{"compound": "TiN(111), with a full layer of O in the places of the next N, and H on one O in three, carrying the product of O-H* + RuCp2 → O-Ru(C5H5)* + CpH", "system": "reaction Ru(C5H5)* + H2 → RuH* + CpH, 0.93 nm² periodic slab, gas held at 10 Pa", "method": "transition-state theory on rev-vdW-DF2//r2SCAN+rVV10", "remark": "not checked against measurements; a higher saddle may lie on the way; an unconfirmed saddle; its electronic state is in doubt; the saddle covers only an earlier part of the step; with estimated vibrations", "log10 of the site-normalized net reaction rate in s⁻¹ at 150 °C, with competing channels neglected": -28.8, "log10 of the site-normalized net reaction rate in s⁻¹ at 250 °C, with competing channels neglected": -22.0, "log10 of the site-normalized net reaction rate in s⁻¹ at 350 °C, with competing channels neglected": -17.4, "log10 of the site-normalized net reaction rate in s⁻¹ at 450 °C, with competing channels neglected": -14.1}